Calculated properties

- dissociation of adsorbed Al(C$_2$H$_5$)$_3$ into adsorbed Al(C$_2$H$_5$)$_2$ and C$_2$H$_5$ on the Al/Sc-terminated Al$_3$Sc(111) surface bearing 3.4 N(CH$_3$)$_2$ per nm², 1.16 nm² cell: RPBE//rev-vdW-DF2 (remark: the layer rearranges into a higher form than its reference, and a lower one may exist; any barrier to entering the layer is left out) transition-state level on the energy profile, with the gas-phase reactant as zero 2.74 eV
- sinoite (disilicon dinitride oxide), O$_{\mathrm{N}}$, net spin 0 μB at charge +1 and 1 μB at charge 0: r2SCAN + one-dimensional multiphonon theory with HSE06 coupling (remark: one charge is never the lowest (negative U); one vibration describes it poorly; from an extrapolated curve; other routes probably dominate; such values missed their lab check badly, and real capture can be far faster) σ$_n$ (direct multiphonon, 300 K, q = +1) 7.8e-19 cm²
- unsupported orthorhombic GeO$_2$(110) film (α-PbO$_2$ type, Pbcn, 4 cation layers), indexed on a 4.3 × 5.3 × 4.8 Å cell, with 2 H2O taken up on each face per 33 Å² cell: r2SCAN+rVV10 (remark: not checked against measurements; sensitive to the arrangement of H; the k-mesh can miss a band edge) mean ionization potential (IP) of the top and bottom surfaces 7.90 eV, electron affinity χ (two-surface average) 4.55 eV, calculated band gap E$_g$ (counting any surface states) 3.35 eV
- Zn on Si's site near the interface of amorphous SiO2 on amorphous InGaZnO4 (model 2), 5.7 Å into the amorphous SiO2 from interface 2, at a site bonded to 4 O: TASK (remark: one site in one model; involves a charge at which the stack's own anions bond to each other; not converged with the cell's size; the same calculation in HSE06 missed its lab check) 0/-1 CTL referenced to the VBM of amorphous InGaZnO$_4$ 0.42 eV
- Si–F bond cleavage in Si(OH)$_3$-F via acid hydrolysis with H$_3$O⁺ in water, no further explicit waters, etchant at 1 mol/L, associative path: LC-ωPBE-D3(BJ)/SMD//B3LYP-D4 (remark: this method missed its lab check; with so few waters the separated reactants lie too high, so the etchant seems too reactive) reactant-complex free energy at 25 °C, referenced to the free reactants 3.6 kJ/mol, ΔG‡(TS1) vs. separated reactants (Si–O formation + H transfer, 25 °C) 54.0 kJ/mol, free energy ΔG of the reaction intermediate referenced to infinitely separated reactants (adduct, 25 °C) 28.8 kJ/mol, Gibbs free energy ΔG at 25 °C of the second transition state, in which the Si–F bond breaks and H is transferred, referenced to infinitely separated reactants 136.3 kJ/mol, free energy of the product complex with respect to the isolated reactants at 25 °C 81.4 kJ/mol
- Mo [Im-3m], cleavage through a sheet of Cr on Mo sites in the (100) plane, 2.52 Cr per nm² or 1 per 4 primitive cells of the plane, neutral cell, cut between atomic planes 1.58 Å apart: r2SCAN+rVV10 on r2SCAN geometries (remark: the same calculation in r2SCAN missed its lab check; r2SCAN probably overstates the clean faces' magnetism) relaxed ΔW$_{sep}$ per Cr atom (bulk-to-surface E$_{seg}$, negative if embrittling) -1.00 eV, relative shift of the relaxed separation work from the pure-crystal value -5.4 %
- low quartz (silica), (Sn$_{\mathrm{Si}}$–Sn$_{\mathrm{Si}}$) defect complex, charge -1, spin 1/2, about C1 symmetry, nucleus: Sn with 4 O at 1.93 to 1.97 Å, part of the defect, 1.97 Å from the atom with the most spin: hybrid DFT (HSE06) (remark: a lower, rearranged state exists) N↑ − N↓ in the atom's Voronoi cell 0.142 electrons, spin-up minus spin-down s occupation in the atom's PAW sphere 0.048 electrons, site-projected net spin of p character (PAW sphere) 0.014 electrons, integrated d spin density inside the atomic PAW sphere 0.020 electrons, atomic f spin population ρ$_f$ (PAW sphere) 0.018 electrons
- cubic gallium phosphide [F$\bar{4}$3m, no. 216], P primary knock-on atom (PKA), bonded to 4 Ga, 144-atom cell at 0 K, kicked along [0.17 -1 0.01], 48° from pointing at a bonded neighbour, on a line that passes 1.6 Å from the Ga atom 4.2 Å ahead: r2SCAN molecular dynamics (remark: not checked against measurements; from the kinematics of one head-on collision with a free atom) E$_{min}$ of Xe ions to transfer E$_d$ (any surviving defect) 26.5 eV, minimum incident electron energy to transfer the threshold displacement energy (any surviving defect) 194 keV
- zinc-blende ZnS [F$\bar{4}$3m, no. 216], Ag$_{\mathrm{Zn}}$, in its lowest form at each charge: hybrid DFT (HSE06) (remark: not checked against measurements) E$_f$(strained) − E$_f$(unstrained) for q = +1 at E$_F$ = E$_{VBM}$, hydrostatic ΔV/V$_0$ = +1.5% -56 meV
- the reaction IrCp(CO)2* + O* → Ir(CO)2* + cyclo[CH(O)CHCHCHCH]* on Ir(211) precovered with 7.7 O per nm², 1.82 nm² cell: optB88-vdW//rev-vdW-DF2 (remark: the same calculation in rev-vdW-DF2 missed its lab check on clean surfaces' barriers; a lower path, on which other bonds change too, may exist; only an estimate, as no saddle converged; the clean surface's cell may differ in width; the clean surface's value is doubtful) transition-state destabilisation relative to the clean surface, both energies referenced to the gas (positive = less stable) 3.94 eV
- bare rutile TiO2(110), ordered monolayer of the phosphonic acid C7H9O3P (R-PO(OH)2 → RPO3H* + H*, R = benzyl, H* on a surface anion), 5.23 molecules per nm², 2 per cell: rev-vdW-DF2 (remark: sensitive to the slab's thickness; not every molecule is bonded to the surface; protons moved, so the layer isn't quite the equation's product) mean number of adsorbate–substrate bonds 1 per molecule, average length of the bonds between the molecule's oxygen and surface titanium 2.04 Å
- Ti–O bond cleavage by HF in the titanium silicate cluster model TiF$_3$-OSi(OH)$_3$ in aqueous solution, 3 further explicit waters, etchant at 1 mol/L, a path on which the metal first binds the new group: PBE0-D3(BJ)/SMD//B3LYP-D4 (remark: this method missed its lab check; in ωB97M-V/SMD it lies below a neighboring minimum, so is no barrier from that side; includes the metal's uptake of water; the metal may hold too few waters; forms with a further bridge, which can be much lower, were left out) Gibbs free energy of the second transition state (H transfer) relative to the separated reactants at 25 °C -30.8 kJ/mol
- XeF2 adsorbed on bare In0.5Ga0.5As(110), coverage 0.69 per nm², reacted: split into Xe (unbound), F (on Ga) and F (on As), 2 Xe-F bonds opened: r2SCAN+rVV10 (remark: this method missed its lab check; the alloy is an ordered stand-in; other products may be lower) reactive adsorption energy from the gas (negative if exothermic) -5.05 eV
- MgO (100) surface, no adsorbates, ligand transfer O* + CH3COCl → O-CO(CH3)* + Cl*, which hands Cl to a top Mg atom (originally bonded to 5 O), 1.41 nm² cell: RPBE//r2SCAN+rVV10 (remark: not checked against measurements) energy of adsorption before the reaction step (negative if bound) 0.27 eV, energy of reaction, separated reactants to product -0.45 eV
- amorphous TiSi$_2$O$_6$ network, one HCl molecule, at one cell's lowest site, centred 2.46 Å from the nearest atom of the undisturbed glass, closest contact H to O 1.63 Å: rev-vdW-DF2 on r2SCAN+rVV10 geometries (remark: not checked against measurements; a learned potential made the glass; for the intact gas, which may also react with the glass) binding energy of the dissolved species in the host (free gas as zero, negative if bound) -0.19 eV
- amorphous phase of In-Ga-Zn-O with 3:1:1 cation stoichiometry, O atom (bonded to 3 In and 1 Zn; 3.15 Å from the defect) at an O vacancy holding one H (charge +1; as H on metal; the missing O was bonded to 2 In and 2 Zn; nearest metals Zn at 1.7 Å, Zn at 1.8 Å, In at 2.5 Å, In at 2.7 Å and Zn at 3.6 Å): HSE06 on r2SCAN geometries (remark: such values missed their lab check; a learned potential made the glass) ¹⁷O C_Q -1.89 MHz
- an O vacancy near the interface of GeO2 on Ge(001) (model 2), 1.5 Å into the Ge from interface 1, total charge +1, reaction: Ge-H-Ge → Ge-Ge + H on a nearby anion: r2SCAN + harmonic transition-state theory (remark: one path at one site in one model; only H's modes are counted; no tunnelling; not checked against measurements) k$_H$/k$_D$ for the forward reaction at 125 °C 1.9, k$_H$/k$_D$ for the forward reaction at 400 °C 1.6
- tetragonal SrTiO3 [I4/mcm], Cr on Ti's site, charge -1, spin 3/2, about C1 symmetry, nucleus: O with 1 Ti at 1.90 Å, 1 Cr at 1.97 Å and 3 Sr at 2.65 to 2.75 Å, 1.97 Å from the atom with the most spin, mean of 3 alike: DD-PBE0 on HSE06 geometries (remark: some of the distortion may be the host's own; its structure isn't quite that of the measured centre) ¹⁷O A$_{iso}$ 2.77 MHz, uniaxial hyperfine constant b of the oxygen-17 nucleus (A∥ = a + 2b) 1.07 MHz, ¹⁷O NQCC -2.08 MHz, N↑ − N↓ in the atom's Voronoi cell 0.025 electrons
- clean (10$\bar{1}$0) facet of AlN, ordered monolayer of the sulfonic acid C4H10O3S (R-SO3H → RSO3* + H*, R = butyl, H* on a surface anion), 4.32 molecules per nm², 2 per cell: rev-vdW-DF2 (remark: this kind of calculation missed its lab check; such changes were mostly too negative) ΔWF upon coating (vacuum-level offset, band bending not included) -0.25 eV
- the reaction Ni(Me-amd)2(g) + 8 H2O(g) → Ni(s) + 4 CO2(g) + 4 HCN(g) + 15 H2(g), Me-amd: N,N'-dimethylacetamidinate: rev-vdW-DF2 (remark: this method missed its lab check, putting depositions too far uphill) electronic energy of reaction 10.34 eV, free energy of reaction, ΔG$_r$, at 200 °C and a partial pressure of 1 bar for each gas -0.94 eV, free energy of reaction, ΔG$_r$, at 300 °C and a partial pressure of 1 bar for each gas -2.65 eV, free energy of reaction, ΔG$_r$, at 400 °C and a partial pressure of 1 bar for each gas -4.39 eV
- amorphous phase of In-Ga-Zn-O with 2:1:3 cation stoichiometry, O atom (bonded to 2 In and 2 Zn at 1.97 to 2.15 Å), defect-free, quenched sample 7: DFT (r2SCAN) (remark: such values missed their lab check; a learned potential made the glass) ¹⁷O C_Q 2.03 MHz, asymmetry parameter of the nuclear quadrupole interaction 0.62
- gallium zinc oxide (amorphous, 2 Ga per 1 Zn), O atom (bonded to 2 Ga; 3.48 Å from the defect) at an O vacancy (charge +2; the missing O was bonded to 3 Ga; nearest metals Ga at 1.7 Å, Ga at 1.9 Å, Ga at 2.5 Å, Ga at 3.3 Å and Zn at 3.3 Å): DFT (r2SCAN) (remark: not checked against measurements; a learned potential made the glass; includes a lasting rearrangement of the glass; without the cell's charged background, about 0.2 eV higher per unit of positive charge; with the core hole its sign may differ) initial-state chemical shift of the O 1s binding energy from its mean in the defect-free film -0.52 eV, initial-state contribution to the O 1s binding energy shift, referenced to the same atom with no defect present -0.15 eV
- monoclinic hafnium oxide [P2$_1$/c, no. 14], (Ba$_{\mathrm{Hf}}$–H$_{\mathrm{i}}$) defect complex, charge 0, spin 1/2, about C1 symmetry, nucleus: Hf with 7 O at 2.00 to 2.77 Å, 2.77 Å from the atom with the most spin: PBEsol on HSE06 geometries (remark: this charge is never the stable one; the isotropic part lacks core polarization) Hf-177 isotropic HFCC -11.7 MHz, dipolar ¹⁷⁷Hf hyperfine coupling constant T (A∥ = a$_{iso}$ + 2T) 0.04 MHz
- α-alumina, (La$_{\mathrm{Al}}$–Zr$_{\mathrm{Al}}$) defect complex, charge +2, spin 1/2, about C1 symmetry, nucleus: Zr with 6 O at 2.00 to 2.10 Å, part of the defect, 5.41 Å from the atom with the most spin: r2SCAN on HSE06 geometries C$_Q$(⁹¹Zr) -29.8 MHz, N↑ − N↓ in the atom's Voronoi cell 0.000 electrons
- H2O2 adsorbed on bare GaAs(110), coverage 0.74 per nm², reacted: split into OH2 (on Ga) and O (on As and Ga), 1 O-O and 1 O-H bonds opened and 1 O-H bond formed: rev-vdW-DF2//r2SCAN+rVV10 (remark: the same calculation in r2SCAN+rVV10 missed its lab check; other products may be lower) reactive adsorption energy from the gas (negative if exothermic) -3.40 eV
- InSb (F-43m) at a substitutional Tl doping level of 4.5×10²⁰ cm⁻³ (In-site dopant fraction x = 3.12%), periodic array of neutral dopants, at the undoped r2SCAN+rVV10 lattice, no spin-orbit coupling: LAK on r2SCAN geometries (remark: not checked against measurements) doping-induced valence band edge shift (aligned at the host cores) 0.014 eV, retained spectral weight at the valence band maximum (VBM) 100 %, VBM weight on Tl 0.8 %, host-core-aligned shift of the conduction band minimum (CBM) with doping -0.056 eV, spectral weight P$_{Km}$(k) of the conduction band edge state 97 %, fraction of the conduction band edge state on thallium 3.2 %
- zinc selenide, H$_{\mathrm{i}}$, charge -1: DFT (r2SCAN) mean Bader charge per atom for 2 Zn atoms lying 1.8 Å from the defect center 0.83 e, mean Bader charge per atom for 2 Zn atoms lying 2.5 Å from the defect center 0.82 e, mean Bader charge per atom for 5 Se atoms lying 2.9 Å from the defect center -0.80 e, Bader charge on a single Se atom at 3.0 Å from the defect centre -0.80 e, Bader charge on a single Se atom at 4.6 Å from the defect centre -0.80 e, Bader charge on a single Se atom at 4.7 Å from the defect centre -0.80 e
- dissociation of adsorbed CH$_3$CH$_2$OH into CH$_3$CHOH* and H* on Rh(111) bearing 1.3 hexafluoroacetylacetonate per nm², 1.57 nm² cell, hfac: hexafluoroacetylacetonate: harmonic transition-state theory on optB88-vdW//rev-vdW-DF2 (remark: the same calculation in rev-vdW-DF2 missed its lab check on clean surfaces' barriers; any barrier to entering the layer is left out) log10 γ (reaction probability per gas-phase collision with the surface, no blocking by the layer, 300 °C) -0.4
- hexagonal vanadium nitride [P$\bar{6}$m2, no. 187], vacancy-mediated migration of tantalum, on V's site, paired with a vacancy of V, rich limits set by the pure elements or spontaneous vacancies, ignoring other compounds: RPBE on r2SCAN geometries (remark: the same calculation in r2SCAN missed its lab check; diffusion in real samples may be far faster) diffusion activation energy at the equilibrium vacancy concentration under V-rich conditions 6.50 eV, diffusion activation energy at the equilibrium vacancy concentration under N-rich conditions 4.55 eV
- trigonal silicon nitride [P31c, no. 159], α-Si3N4-type structure, in tension along [2-1-10], other stresses relaxed: DFT (r2SCAN) elastic modulus E in the small-strain limit 369 GPa
- gaseous LaCl3(NMe3)⁻, doublet, anion of: trichloro(trimethylamine)lanthanum: ωB97X-D3(BJ) charge on the La atom from Hirshfeld population analysis (HPA) 0.24 e, min. signed Hirshfeld charge on one Cl atom -0.43 e, highest q$_{Hirshfeld}$ among the Cl atoms -0.40 e, Hirshfeld charge on the NMe3 ligand -0.01 e, integrated spin density on the La atom (Hirshfeld partitioning) 0.83, minimum Hirshfeld spin population on any Cl atom 0.01
- gas-phase ligand-exchange reaction Ir(acac)(CO)$_2$ + TiCl$_4$ → IrCl(CO)$_2$ + Ti(acac)Cl$_3$, acac: acetylacetonate: ωB97M-V//ωB97X-D3(BJ) (remark: not checked against measurements) ΔH of reaction at 298 K 58.2 kJ/mol, Gibbs free energy change for the reaction at 100 °C and 1 bar 46.3 kJ/mol, Gibbs free energy change for the reaction at 200 °C and 1 bar 43.5 kJ/mol, Gibbs free energy change for the reaction at 300 °C and 1 bar 40.6 kJ/mol, Gibbs free energy change for the reaction at 400 °C and 1 bar 37.8 kJ/mol